Computed values

* W3MoS7Se in P3m1, no. 156: revPBE (remark: doubtful: it includes the strain energy of another functional's geometry) ΔH_f -0.8 eV atom⁻¹
* La3Mn4Ni9B2 in P6/mmm, no. 191: GGA-PBE ΔH_f -0.3 eV atom⁻¹